Rb2Sr(SeO3)2 [R-3m] / r2SCAN+rVV10 / E$_f$ -1.78 eV atom⁻¹
MgZn2S3 [Fdd2] / r2SCAN / E$_f$ -1.19 eV atom⁻¹
Rb2Sn2O3 [R-3m] / HSE06+D3 / E$_f$ -1.50 eV atom⁻¹
Nb$_4$Pt [#12] / r2SCAN / E$_f$ -0.26 eV atom⁻¹
ordered Ge$_{0.5}$Si$_{0.5}$O$_2$ [#63] / HSE06 / E$_f$ -2.13 eV atom⁻¹
DyHf4Ru5 [P4/mmm] / r2SCAN / E$_f$ -0.79 eV atom⁻¹
Ni3In2O8 [C2/m] / r2SCAN / E$_f$ -1.30 eV atom⁻¹
Magnéli phase O$_{17}$V$_9$ / r2SCAN+U / E$_f$ -2.48 eV atom⁻¹
AgBi$_2$O$_4$Rb [#12] / r2SCAN / E$_f$ -1.14 eV atom⁻¹
MgNi$_3$P$_2$ [#12] / r2SCAN / E$_f$ -0.61 eV atom⁻¹
Co$_3$Fe$_2$Th [#65] / r2SCAN / E$_f$ -0.05 eV atom⁻¹
NSb$_{31}$Si$_{16}$Zn$_{16}$ [#5] / HSEsol / E$_f$ -0.01 eV atom⁻¹
TaReSi [Pnma] / r2SCAN / E$_f$ -0.45 eV atom⁻¹
RhSSb [#198] / r2SCAN+rVV10 / E$_f$ -0.69 eV atom⁻¹
ordered AgMg$_{0.25}$Zn$_{1.75}$InTe$_4$ [#82] / HSEsol / E$_f$ -0.50 eV atom⁻¹
geikielite (MgTiO3) [R-3], no spin / r2SCAN+rVV10 / E$_f$ -3.29 eV atom⁻¹ [lab value: MgTiO3 (R-3): formation enthalpy -1573.6 kJ/mol]
Cu$_7$Li$_5$ [#12] / r2SCAN / E$_f$ 0.03 eV atom⁻¹
Au$_3$In$_{20}$MnSe$_{32}$ [#42] / r2SCAN+rVV10 / E$_f$ -0.61 eV atom⁻¹
AgC$_3$N$_5$O$_5$ [#14] / r2SCAN / E$_f$ 0.17 eV atom⁻¹
CaMg2Pt [Cmcm] / r2SCAN / E$_f$ -0.68 eV atom⁻¹
ordered AgAlSe$_{0.5}$S$_{1.5}$ [#5] / HSE06 / E$_f$ -0.87 eV atom⁻¹
BaF$_4$Fe [#36] / r2SCAN / E$_f$ -3.29 eV atom⁻¹
NNbO$_2$Ra [#123] / r2SCAN+rVV10 / E$_f$ -2.42 eV atom⁻¹
BaSi3O4 [P-62c] / r2SCAN / E$_f$ -2.01 eV atom⁻¹
CGa$_4$N$_3$Zr$_8$ [#164] / r2SCAN / E$_f$ -1.16 eV atom⁻¹
Ba$_4$Ga$_6$O$_{13}$ [#45] / HSE06 / E$_f$ -2.25 eV atom⁻¹
Hf15TaC8N8 [P1] / r2SCAN / E$_f$ -1.52 eV atom⁻¹
Cu$_{23}$NiO$_{24}$ [#2] / r2SCAN+U / E$_f$ -0.81 eV atom⁻¹
InCu<sub>2</sub>BS<sub>4</sub> [I-4] / r2SCAN+rVV10 / E$_f$ -0.52 eV atom⁻¹
InTe$_3$Y [#36] / rev-vdW-DF2 / E$_f$ -0.83 eV atom⁻¹
AgInTe$_3$Zn [#8] / HSE06+D3 / E$_f$ -0.36 eV atom⁻¹
ScAg2 [I4/mmm] / r2SCAN+rVV10 / E$_f$ -0.29 eV atom⁻¹